formula  symmetry  theory  mean atomic volume [Å³/atom]
monoclinic LiSnI₄  C2/m, No. 12  r2SCAN+rVV10  35.3
trigonal TlNpSnCl₆  P-31c, No. 163  r2SCAN+rVV10  33.0
orthorhombic YCoGa₄  Cmcm, No. 63  r²SCAN  16.7
orthorhombic NaInNpS₄  Imma, No. 74  r2SCAN+rVV10  25.2
hexagonal YPd₂Pt₃  P6/mmm, No. 191  r²SCAN  17.9
Ru2SnP  Pmmn  r²SCAN  16.1
monoclinic Ca₅PbS₆  C2/m, No. 12  r²SCAN  23.8
Ti5Ga2Si  I4/mcm  r²SCAN  16.2
orthorhombic Ti₂Rh₅As  Pbam, No. 55  r²SCAN  14.0
Sr3CrV2O9  P-3m1  r2SCAN+U  11.3
monoclinic Ca₂ZnMoO₆  P2₁/c, No. 14  r²SCAN  11.6
cubic BaPdAl  P2₁3, No. 198  r²SCAN  27.8
orthorhombic Nd₄N₂Te₃  Pnma, No. 62  r2SCAN+rVV10  27.2
trigonal CaSc₂S₃  P-3m1, No. 164  r²SCAN  19.2
Li5PuO5  C2/m  r2SCAN+U  10.9
orthorhombic Eu(SeO₃)Br  Pnma, No. 62  r²SCAN  20.3
orthorhombic KLiThTe₃  Cmcm, No. 63  r2SCAN+rVV10  34.0
C10H12O4  P-1  r2SCAN+rVV10  8.8
rhombohedral Ra₂YWO₆  R-3m, No. 166  r2SCAN+U  15.4
monoclinic Sr₂AgSi₂  C2/m, No. 12  r²SCAN  26.1
orthorhombic ScTiNi  Pnma, No. 62  r²SCAN  16.7
rhombohedral Li₈LuO₆  R-3, No. 148  r²SCAN  9.1
monoclinic SrIr₂Sb₂  P2₁/m, No. 11  r²SCAN  22.3
Ca2YMgSe4  P2/m  r²SCAN  24.1